Calculated properties

## orthorhombic Li1 O1(001) slab (Pnma), 15.4 Å thin film
r²SCAN+rVV10 results
ionisation energy: 4.15 eV

## orthorhombic Nb1 O4 Ti1 (Pmma)
PBEsol results
remark: doubtful
bulk modulus B: 121 GPa

## orthorhombic Ir1 Zr1 (Cmcm)
HSE06 results
electronic density of states near the Fermi level (within about 0.2 eV): 0.277 states/eV per atom

## Ta2SnSe4 (Cm), neutral Ta-on-Se antisite (3-fold site), 35-atom cell, from the pure elements
BEEF-vdW results
remark: doubtful: it includes the strain energy of another functional's geometry
E_form: 3.59 eV